First-principles data

Si–C bond breaking by HF2⁻ ions in aqueous solution for SiF3–CH2NH2, a cluster model of an unexposed or plasma-treated low-k dielectric film (3 additional explicit water molecules, 1 M etchant, associative mechanism) was studied in DLPNO-CCSD(T)/CBS//B3LYP-D4 plus ωB97M-V/SMD solvation (remark: this method missed its lab check; no saddle was found, so a constrained structure stands in for it), where its Gibbs energy of the first transition state relative to the separated reactants (Si-F forms, 25 °C) equals 13.3 kJ/mol.
HF2⁻ attack in water that cleaves the Ge–O bond of Ge(OH)F2-OSiH3 (a molecular model of SiGe oxide) (3 additional explicit water molecules, 1 M etchant, associative mechanism) was studied in PBE0-D3(BJ)/SMD//B3LYP-D4 (remark: this method missed its lab check; in ωB97M-V/SMD it lies below a neighboring minimum, so is no barrier from that side), where its Gibbs energy of the first transition state relative to the separated reactants (Ge-F forms and H transfer, 25 °C) equals 18.8 kJ/mol and its Gibbs energy of the third transition state relative to the separated reactants (H transfer, 25 °C) equals -35.6 kJ/mol.
Within LC-ωPBE-D3(BJ)/SMD//B3LYP-D4, Ge–O bond cleavage in the germanium silicate cluster model GeF3–OSi(OH)3 by aqueous H2O2 with the reagent's O–O bond left intact (3 additional explicit water molecules, 1 M etchant, associative mechanism) (remark: this method missed its lab check; no saddle was found, so a constrained structure stands in for it) is found to have a Gibbs energy of the first transition state relative to the separated reactants (Ge-O forms, 25 °C) of 20.8 kJ/mol.